Simulation summary

orthorhombic TiSi<sub>2</sub> (space group Fddd), randomly distributed substitutional Hf on Ti sites, 24.8 per 100 lattice sites, or 74% of the Ti sites by PBEsol => typical d<sub>NN</sub>(Ti–Ti) 3.30 Å, typical nearest-neighbor distance from Ti to Hf 3.27 Å, typical nearest-neighbor distance from Ti to Si 2.58 Å, typical d<sub>NN</sub>(Hf–Hf) 3.27 Å, typical nearest-neighbor distance from Hf to Si 2.64 Å, typical d<sub>NN</sub>(Si–Si) 2.55 Å